Calculated properties

Compound	Symmetry	Case	Method	Magnetic moment [μB/atom]
NbVO4	Cmmm	under uniaxial strain of -3.6% in the [100] direction, other dimensions fixed	DFT (PBEsol)	0.30